[r²SCAN+rVV10] GeO2 in non-crystalline form, reaction Ge-O + HBr → Ge-Br + H-O of one molecule with one Ge-O bond, at a single Ge–O bond (length 1.74 Å) picked for a low-lying product, the Ge attacked having 4 O bonded and the O leaving having 2 Ge, angled 136° to the bond, molecule beside it, pre-reaction (remark: a learned potential made the glass): Bader charge of the attacked Ge = 2.49 e, Bader charge of the leaving O = -1.26 e, Bader charge of the molecule's Br = -0.15 e, Bader charge of the transferred H = 0.17 e